Calculated properties

| Compound | Space group | Case | Theory | Remark | Result |
|---|---|---|---|---|---|
| Mg$_3$Au | P31m | - | GGA-PBEsol | - | DOS within ~0.4 eV of E$_F$ 0.290 states/eV per atom |
| Pb3Sn2SeTe4 | I4/mmm | - | r²SCAN | - | E$_{form}$ -0.43 eV atom⁻¹ |
| NaTlO | Pmmn | Mn$_{\mathrm{Tl}}$, 1 out of 8 | DFT-LDA | doubtful: the moment doesn't fit the electron count, so bands are partly filled on this k-mesh | calculated gap between the highest occupied and lowest unoccupied levels 0.000 eV |
| ordered Cd$_{0.875}$Zn$_{0.125}$S | Amm2 | Se$_{\mathrm{S}}$ (site 1 of 6), 1 out of 16 | r²SCAN | - | lattice parameter a 4.114 Å; cell length b 8.248 Å; c lattice constant 23.36 Å; average nearest-neighbor distance at the 4-coordinate dopant site 2.626 Å; ΔV$_{atom}$/V$_{atom}$ 0.800 % |
| RbMg$_4$Bi$_3$ | P4/mmm | neutral V$_{\mathrm{Rb}}$, 32-atom supercell, elemental reference states | GGA-PBEsol | - | ΔE$_f$ 2.24 eV |
| cubic NaO$_3$Cl | - | (110) face, 9.3 Å thick film | r²SCAN+D3(BJ) | - | surface energy σ 0.42 J/m2 |
| VOBr$_2$ | Immm | nanosheet, 2-layer stack | rVV10 | - | vacuum work function 6.14 eV |
| Ga2Al2BAs5 | R3m | neutral As interstitial, 40-atom cell, from the pure elements | WC | doubtful: it includes the strain energy of another functional's geometry | ΔE$_f$ 1.41 eV |
| Na$_3$SbCo$_2$O$_6$ | C2/m | - | HISS | - | net spin moment 0.50 μB per atom |
| TaWGeSi$_3$ | P4mm | - | r²SCAN | - | lattice parameter a 3.269 Å; c lattice constant 8.058 Å |
| ScCu$_2$AlGa$_2$ | Cccm | - | GGA-PBEsol | - | E$_{form}$ -0.33 eV atom⁻¹ |
| Ga2AlP2Sb | Imm2 | (100) surface, 8.0 Å film | HSE | - | ionization energy 5.66 eV |
| Ti4FeZn | P4/mmm | - | MS0 | - | DOS within ~0.2 eV of E$_F$ 0.604 states/eV per atom |
| MgYSc$_2$O | P4/mmm | neutral Sc$_{\mathrm{i}}$, 30-atom supercell, elemental reference states | GGA-PBEsol | - | ΔE$_f$ 3.73 eV |
| ordered In$_{0.25}$Al$_{0.5}$Ga$_{0.25}$P$_{0.5}$Sb$_{0.5}$ | P1 | - | GGA-PBEsol | - | K$_0$ 64 GPa |
| ordered Hf$_{0.75}$Zr$_{0.25}$Se$_{0.75}$Te$_{1.25}$ | P3m1 | Cl$_{\mathrm{Te}}$ (site 1 of 5), 1 out of 20 | HSE06+D3(BJ) | - | DOS within ~0.4 eV of E$_F$ 0.195 states/eV per atom |